[RS-DDH] monoclinic Al₃GaS₄Se₂ [Cm, monoclinic], on the lattice of Al3InS4Se2: calculated energy band gap = 3.72 eV
[SG4] SrCaRh3Zn [R3m]: density of states within about 0.4 eV of the Fermi energy = 0.902 states/eV per atom, excess enthalpy over a mechanical mixture of R3̄m Sr₂Rh₃Zn and R3̄m Ca₂Rh₃Zn = 8.182 meV/atom
[r2SCAN+SOC] tetragonal Sc₂NiPd [P4/mmm, tetragonal] (remark: doubtful): density of states within about 0.2 eV of the Fermi energy = 0.573 states/eV per atom
[LDA] monoclinic SnPtTe₄ [P2/m, monoclinic]: V/N = 26.7 Å^3/atom